crystal, system, functional, remark, isotropic ²⁷Al hyperfine coupling a [MHz], axial ²⁷Al hyperfine coupling b (A∥ = a + 2b) [MHz]
sapphire (Al2O3), "phosphorus incorporated on the aluminum sublattice (P_Al), charge -1, spin 1/2, about C3 symmetry, nucleus: Al with 6 O at 1.84 to 1.98 Å, 3.19 Å from the atom with the most spin, mean of 3 alike", PBEsol on HSE06 geometries, the isotropic part lacks core polarization, 1.46, 0.66